compound & system & functional & remark & energy relative to the polar o-phase (Pca2_1) [meV per formula unit] \\
\hline
(La, V):HfO2, antipolar orthorhombic Pbca, La/(all cations) = 9.38%, V/(all cations) = 9.38% & fully relaxed, single Hf26La3V3O64 SQS & PBEsol & not checked against measurements; the polar phase is strongly distorted & 25.5 \\
antipolar Pbca phase of HfO2 with 3.12% cation-site La and 1.56% anion-site H substitution & fully relaxed, single Hf31LaO63H SQS & HSE06 on r2SCAN+rVV10 geometries & not checked against measurements & -10.0 \\
titanium-doped tetragonal-phase Hf0.25Zr0.75O2 (P42/nmc), doping level 6.25% of cation sites & fully relaxed, single Zr23Hf7Ti2O64 SQS & PBEsol & the same calculation in r2SCAN+rVV10 missed its lab check & 29.5 \\
t-phase Hf0.5Zr0.5O2 (space group P42/nmc) with 6.25 cation% Mg and 6.25 cation% W & fully relaxed, single Hf14Zr14Mg2W2O64 SQS & PBEsol & the same calculation in r2SCAN+rVV10 missed its lab check; the tetragonal cell is distorted, and is tetragonal only on average & 25.3 \\
non-polar orthorhombic (Pbcn) HfO2 with N on 1.56% of the anion sites and H on 1.56% of the anion sites & fully relaxed Hf32O62NH supercell & PBEsol & not checked against measurements & 76.4 \\
Sc/H co-substituted tetragonal HfO2 of space group P42/nmc, with Sc on 6.25% of cation sites and H on 3.12% of anion sites & fully relaxed, single Hf30Sc2O62H2 SQS & LDA & the same calculation in r2SCAN+rVV10 missed its lab check & 58.1 \\
t-phase HfO2 (P42/nmc) with 6.25% Eu (cation-site basis) and 1.56% compensating O vacancies (O-site basis) & fully relaxed, single Hf30Eu2O63 SQS & r2SCAN+rVV10 & this method missed its lab check; the tetragonal cell is distorted, and is tetragonal only on average & 30.2 \\
vacancy-compensated antipolar Pbca-HfO2 (3.12 cation% La, 3.12 cation% Y, 1.56% of O sites vacant) & fully relaxed, single Hf30LaYO63 SQS & r2SCAN+rVV10 & not checked against measurements & -17.7 \\